Calculations on GaNaSe2 [P-3m1] with DSH yield a calculated E_gap of 2.0 eV.
Calculations on SrMgCu2Ge2 [P-3m1] (on the lattice of SrMgZn2Ge2) with DFT (PBEsol) yield a calculated E_gap of 0.0 eV.
Calculations on CsRb3Sr2Ca2As4 [Fmm2] with HSE06 hybrid DFT yield a calculated E_gap of 1.7 eV.
Calculations on Ta3Ru [Pm-3n] with PBEsol+DMFT yield a calculated E_gap of 0.0 eV.
Calculations on Bi2P2Te4I3Br [Cm] with HSE06+D3(BJ) yield a calculated E_gap of 1.0 eV.
Calculations on Hg2ZnSeTe2 [P3m1] with PBE0 yield a calculated E_gap of 0.8 eV.
With MS0, we obtain for Ca6Te2S3Se [C2] a calculated E_gap of 2.3 eV.
With HSE06 hybrid DFT, we obtain for Al3Co2Ta [P4/mmm] a calculated E_gap of 0.0 eV.
Calculations on InGeS3 [C2/m] ((001) plane strained biaxially by -2%) with HISS yield a calculated E_gap of 2.1 eV.
With HSE06 hybrid DFT, we obtain for GaCaSi [Pmmm] (constrained to the SrGaSi lattice) a calculated E_gap of 0.0 eV. In the lab, unstrained GaCaSi (phase not stated) shows a band gap of 0 eV (a metal, no gap).
With N12-SX, we obtain for SnBaF6 [Cmme] a calculated E_gap of 7.0 eV.
Calculations on ZnCu2Br4 [P-42m] (at a pressure of 4.5 GPa) with PBEsol+D3(BJ)-ATM yield a calculated E_gap of 1.3 eV.
Calculations on SrLi2SiO4 [I-42m] with DFT-LDA yield a calculated E_gap of 5.1 eV.
Calculations on ScAgGeS4 [I-4] (constrained to the AgAlGeS4 lattice) with AM05 yield a calculated E_gap of 1.5 eV.
With LDA+U, we obtain for VF2Cl2 [P2/c] (at a pressure of 4.5 GPa) a calculated E_gap of 0.9 eV.
Calculations on ZnPtHfMg [F-43m] (+1.5% biaxial (001) strain at constant perpendicular cell length) with optB86b-vdW yield a calculated E_gap of 0.0 eV.
With HSE06 hybrid DFT, we obtain for Sn6SeTe5 [C2/m] (constrained to the Pb6SeTe5 lattice) a calculated E_gap of 0.4 eV.
With LAK, we obtain for Cd3MgSeTe3 [Pm] (constrained to the MgCd3STe3 lattice) a calculated E_gap of 1.4 eV.
Calculations on ZnBa2 [Amm2] (constrained to the Ba2Au lattice) with HSE06 hybrid DFT yield a calculated E_gap of 0.0 eV.
Calculations on AlSiCN [P3m1] ((11-20) plane strained biaxially by +3%) with HSE06 hybrid DFT yield a calculated E_gap of 4.0 eV.
Calculations on Ga2Ta3B2 [Immm] with HSE12 yield a calculated E_gap of 0.0 eV.
With HSE06 hybrid DFT, we obtain for Li4IClBr2 [I-4] a calculated E_gap of 5.6 eV.
With HSE06+D3(BJ), we obtain for InSbS3 [Cmc2_1] (uniaxial [010] strain of -1.2%) a calculated E_gap of 1.0 eV.
Calculations on W3MoSe2Te6 [P3m1] with PBE0 yield a calculated E_gap of 1.3 eV.